First-principles data

Ge(100)-(2×1) with one SH and one H coadsorbed on each dimer in a non-alternating arrangement along the row, W atom (in F5W; bonded to 5 F, and to S of the surface) of the adsorbed product of the step S-H* + WF6 → S-WF5* + HF, coverage 0.78 × 10¹⁴ cm⁻²; r²SCAN on r²SCAN+rVV10 geometries (remark: the product may have lower forms; less sure, as electrons probably drifted into a level that the hole pulls down); q<sub>Bader</sub>(W) with the core hole (hole charge included) 2.77 e; gain in QTAIM electron population of the adsorbate due to the core hole (exaggerates the charge transfer) 1.00
W atom inserted into amorphous Si<sub>4</sub>O<sub>5</sub>N<sub>2</sub>, charge state +3, averaged over the lowest-energy site in each cell; r2SCAN (remark: a learned potential made the glass); QTAIM charge of W 1.69 e; total spin magnetic moment 2 μB
W atom inserted into amorphous HfO<sub>2</sub>, charge state +3, averaged over the lowest-energy site in each cell; r2SCAN (remark: a learned potential made the glass); QTAIM charge of W 1.98 e; total spin magnetic moment 1 μB
W atom inserted into amorphous GeSe, charge state 0, averaged over the lowest-energy site in each cell; r2SCAN (remark: a learned potential made the glass); QTAIM charge of W 0.92 e; total spin magnetic moment 1 μB
tantalum nitride (TaN) (P-62m, hexagonal), interstitial W diffusion; r2SCAN; q<sub>Bader</sub>(W) at the transition state 0.90 e; local magnetic moment on W in the transition state 0 μB; saddle-point relaxation volume 22.2 Å^3; closest W-N contact in the saddle-point configuration 2.12 Å; closest W-Ta contact in the saddle-point configuration 2.36 Å
zirconium disilicide (ZrSi<sub>2</sub>) (Cmcm, orthorhombic), substitutional W impurity at the Zr site (W<sub>Zr</sub>); r2SCAN; q<sub>Bader</sub>(W) 0.38 e; μ(W) 0 μB; relaxation volume ΔV<sub>rel</sub> -8.9 Å^3; shortest W-Si interatomic distance 2.66 Å